At the harmonic transition-state theory on rev-vdW-DF2 level, splitting of CHCH(CH)O* into co-products CHCHO* and CH* on the (100) face of rhodium (remark: this method missed its lab check on barriers) shows a log₁₀ of the forward rate constant kf (s⁻¹) at 200 °C of 9.0, a log₁₀ of the forward rate constant kf (s⁻¹) at 300 °C of 9.8, a log₁₀ of the forward rate constant kf (s⁻¹) at 400 °C of 10.4 and a common logarithm of the rate constant of the back reaction in s⁻¹ per site, at 300 °C and unit coverages of -5.0.

At the GGA-PBEsol level, Ruddlesden-Popper Sr4Ti3O10 with 1 La for Sr and 1 Na for Sr in 2 formula units (lowest arrangement found, stress-free, space group P1) (remark: not checked against measurements; the Ruddlesden-Popper cell can't hold tilts that may lower it) shows a wavenumber of the lowest-lying optic mode at the Brillouin-zone centre (34-atom cell, no LO–TO splitting) of 58 cm^-1 and a max. optical phonon freq. at Γ (34-atom cell, no NAC) of 818 cm^-1.

At the r²SCAN level, an Al vacancy near the Si₃N₄/polar-Al₀.₂₅Ga₀.₇₅N interfaces (1.4 Å into the Al₀.₂₅Ga₀.₇₅N from interface 2 (N-face (000-1) Al₀.₂₅Ga₀.₇₅N against Si₃N₄), site bonded to 4 N) (remark: one site in one model; includes a wider rearrangement of the stack; a broken-symmetry spin state; the same calculation in HSE06 missed its lab check) shows an effective correlation energy U for defect charge q = +1 of 0.76 eV and an effective correlation energy U for defect charge q = 0 of -0.07 eV.

At the GGA-PBEsol level, the band of the Hf-N stretch of NH bonded to three Hf (mixed with the antisymmetric Hf-O stretch of O bonded to three Hf; skeletal bend at Hf bonded to N and five O; the lower in wavenumber of 2 such; one mode per cell) at the reacting site after the step N-H* + HfCl4 → N-HfCl3* + HCl on aminated monoclinic HfO₂(001) with 3.8 bridging NH₂ and 3.8 bridging OH per square nanometre (supercell cross-section 1.1 nm²) (remark: the product may have lower forms) shows an avg. bond length (stretching bonds) of 2.068 Å.